Computed values

Nd2Br5 (P21/m) / DFT-HSE06 (remark: 4f moments left out) / max abs(m) in Nd atomic spheres: 0.18 μ_B
Sr2TaVO6 (P21/c) / DFT-HSE06 / max abs(m) in V atomic spheres: 1.50 μ_B